{"compound": "CaO6SnSrTi", "space_group": "Pmmm, no. 47", "method": "WC", "remark": "doubtful: it includes the strain energy of another functional's geometry", "enthalpy of mixing ΔH_mix from the P4/mmm end members Sr2TiSnO6 and Ca2TiSnO6 [meV per atom]": 0.884}